crystal & symmetry & case & method & result \\
\hline
Ca3Al2As4 & C2/c, No. 15 & - & phonons at Γ and the response to a field (r2SCAN) & static relative permittivity supplied to AMSET 17.7; effective polar phonon frequency in energy units 27 meV \\
YB2C & Pbam, No. 55 & spin-orbit: if heavy & r²SCAN & 300 K resistivity of 8-nm-wide square nanowires from r2SCAN, corrected for spin-orbit interaction where applicable 37.9 μΩ·cm \\